Compound & Symmetry & Case & Functional & Remark & Result \\
\hline
cobalt nickel germanide (CoNi$_2$Ge) & P4/mmm & - & PET-OMat-S (machine-learned potential) & - & polycrystalline shear modulus in the Voigt-Reuss-Hill approximation 90.35 GPa; aggregate Young's modulus Y (VRH) 234.8 GPa; elastic stiffness coefficient c$_{11}$ 274.7 GPa; elastic stiffness coefficient c$_{12}$ 173.5 GPa; elastic stiffness coefficient c$_{13}$ 142.5 GPa; elastic stiffness coefficient c$_{33}$ 290.0 GPa \\
1:2 ordered perovskite Ba$_3$MgTa$_2$O$_9$ & - & - & DFT-LDA & doubtful & directionally averaged hole effective mass (harmonic mean) 1.275 m0 \\
CoMn2NbO6 & P1 & - & r2SCAN meta-GGA & - & ΔE$_f$ -2.15 eV per atom \\
CrIr2 & Cmcm & - & HSE06 hybrid DFT & - & calculated band gap E$_g$ 0.00 eV \\
intermetallic VNiBi & P6$_3$/mmc & - & DFT (PBEsol) & not the ground state & electronic density of states near the Fermi level (within about 0.4 eV) 1.083 states/eV per atom; spin polarisation near the Fermi level 15.90 %; polycrystalline shear modulus in the Voigt-Reuss-Hill approximation 37.78 GPa; aggregate Young's modulus Y (VRH) 103.6 GPa; frequency of the highest optical mode at Γ in the computed cell 220.9 1/cm; largest local magnetic moment (spin contribution) 1.104 μ_B \\
intermetallic ScNiBi$_2$ & P4/nmm & - & PBEsol+SOC & - & electronic density of states near the Fermi level (within about 0.2 eV) 0.622 states/eV per atom \\
LuBiC$_3$N$_6$ & R3 & -2% biaxial strain in the (0001) plane & HSE06 hybrid DFT & - & strain along the (0001) plane normal 1.246 % \\
body-centered cubic Ag$_3$PO$_4$ & - & +1.6% uniaxial strain along [001], other dimensions held & MACE-MPA-0 (machine-learned potential) & - & energy relative to the unstrained structure 1.158 meV atom⁻¹; uniaxial normal stress (compression negative) 1.577 GPa \\
cesium copper iridium iodide (Cs$_2$CuIrI$_6$) & Fm$\bar{3}$m & - & r2SCAN meta-GGA & - & atomic volume 35.8 Å³ per atom \\
C16H4Cl4N4 & P-1 & at 1.5 GPa & HSE06+D3 & - & calculated band gap E$_g$ 2.29 eV \\
cadmium hafnium oxide (Cd$_2$Hf$_3$O$_8$) & C2/m & - & DFT (PBEsol) & - & calculated band gap E$_g$ 3.06 eV \\
Zr$_3$S$_3$Se$_2$Te & P3m1 & - & rev-vdW-DF2 & - & atomic volume 24.4 Å³ per atom \\